HSE06-D3//r²SCAN+rVV10 predicts that Hf(MeCp)2Me(OMe) adsorbed on 4H-SiC(0001), with one OH on each top Si atom (molecular adsorption, coverage 0.56 nm⁻²) (remark: not checked against measurements; an idealized termination) has an adsorption energy, defined as E(adsorbate/surface) − E(surface) − E(free adsorbate) of -0.78 eV.
HSE06 (partly with r²SCAN force constants) + T-matrix and Boltzmann transport predicts that a Sb dopant on a P site in zinc-blende GaP (electrically neutral) (remark: the same calculation in r2SCAN missed its lab check) has a n_defect for a 10% reduction in κ_L at 300 K of 1.9e+18 cm⁻³ and a n_defect for a 50% reduction in κ_L at 300 K of 4.3e+19 cm⁻³.